Computed values

[DFT (PBEsol)] interstitial N at the (113) twin boundary in C54 TiSi2, one solute atom per 0.72 nm², with a the shortest axis and c the longest (remark: not checked against measurements; the fracture surfaces are metastable): Rice-Wang ΔW_sep per solute, no solute migration to a better surface site after cleavage (< 0 embrittling) = 0.86 eV